DFT results

HISS run on Ag2Zn8Ga(001) surface (space group C2/m, monoclinic), thickness t = 6.3 Å (remark: doubtful) finished: density of states within about 0.2 eV of the Fermi level = 0.199 states/eV per atom
HSE06 run on Au3GeSb (space group P-1, triclinic) finished: density of states within about 0.2 eV of the Fermi level = 0.275 states/eV per atom
HSE06 run on FeCoSi (space group P-62m), (10-10) surface, 20.3 Å film finished: density of states within about 0.2 eV of the Fermi level = 0.172 states/eV per atom, spin polarisation near the Fermi level = 31.38 %, largest spin moment on one atom = 3.133 μB
HSE06 run on NbMoN(100) surface (space group P4/nmm, tetragonal), thickness t = 7.7 Å finished: density of states within about 0.2 eV of the Fermi level = 0.507 states/eV per atom
HSE06 run on hexagonal close-packed aluminum(10-11) surface, thickness t = 6.5 Å finished: density of states within about 0.2 eV of the Fermi level = 0.341 states/eV per atom
LDA run on Cu3Au-type TiPt3 finished: density of states within about 0.2 eV of the Fermi level = 0.457 states/eV per atom, mean Fermi velocity = 2.482 10⁵ m/s
PBEsol run on TaNb2, film, in (001) orientation,, thickness ≈ 10 Å, Ni substituted for the outermost Nb finished: density of states within about 0.2 eV of the Fermi level = 1.178 states/eV per atom
N12 run on FeRh3Al2(101) surface (space group P4/mmm, tetragonal), thickness t = 11.2 Å finished: density of states within about 0.2 eV of the Fermi level = 0.624 states/eV per atom, spin polarisation near the Fermi level = -54.00 %, largest spin moment on one atom = 3.049 μB
PBEsol run on CrRu3(100) surface (space group Imm2, orthorhombic), thickness t = 6.7 Å (remark: doubtful) finished: density of states within about 0.2 eV of the Fermi level = 1.300 states/eV per atom, spin polarisation near the Fermi level = 9.61 %, largest spin moment on one atom = 1.768 μB
SCAN+rVV10 run on YZr2Ga (space group Cmcm, orthorhombic) finished: density of states within about 0.2 eV of the Fermi level = 1.084 states/eV per atom
r2SCAN run on CoNi2Zn (space group I4/mmm, tetragonal) finished: density of states within about 0.2 eV of the Fermi level = 0.847 states/eV per atom, mean Fermi velocity = 2.831 10⁵ m/s, spin polarisation near the Fermi level = -68.38 %, largest spin moment on one atom = 1.985 μB
PBEsol run on Sc3SeS2 (space group Immm), (001) surface, 5.6 Å film finished: density of states within about 0.2 eV of the Fermi level = 0.814 states/eV per atom
r2SCAN run on RhPt2Ga2(0001) surface (space group P-3m1, trigonal), thickness t = 10.4 Å (remark: doubtful) finished: density of states within about 0.2 eV of the Fermi level = 0.400 states/eV per atom
HSE06 run on V3PtN(100) surface (space group C2/m, monoclinic), thickness t = 4.4 Å finished: density of states within about 0.2 eV of the Fermi level = 0.507 states/eV per atom
HISS run on DyPtSb (space group F-43m, cubic) finished: density of states within about 0.2 eV of the Fermi level = 2.340 states/eV per atom, spin polarisation near the Fermi level = -99.99 %, largest spin moment on one atom = 5.002 μB
PBEsol run on CaAu3Sn3 (space group P21/m), (010) surface, 4.7 Å film (remark: doubtful) finished: density of states within about 0.2 eV of the Fermi level = 0.305 states/eV per atom